## PbGeO3 (Pm-3m), -2% strain applied along the [001] axis
SCAN results
energy difference ΔE with respect to the unstrained lattice: 3.747 meV/atom
uniaxial tensile stress (negative in compression): -5.269 GPa

## ordered K0.5Rb0.5HO (Amm2), at 6 GPa
PBE results
calculated E_gap: 3.7 eV